Simulation summary

Si, Sb–H complex (Sb_Si–H_i), in its lowest form at each charge
functional: HSE06
remark: the pair may not be bound; a charge isn't stable at this strain
ΔEf at -2% biaxial strain in the (001) plane, lowest-energy defect orientation, q = +2, EF = E_VBM: 506 meV
ΔEf at +2% biaxial strain in the (001) plane, lowest-energy defect orientation, q = +2, EF = E_VBM: 8 meV
E_form(ε = -1%) − E_form(ε = 0), uniaxial σ ∥ [110], q = +2, EF = EV, lowest-energy orientation: 208 meV

zinc-blende GaP [F-43m], vacancy of P, in its lowest form at each charge
functional: HSE06
remark: a charge isn't stable at this strain; not checked against measurements
ΔEf at -2% biaxial strain in the (001) plane, lowest-energy defect orientation, q = +3, EF = E_VBM: 470 meV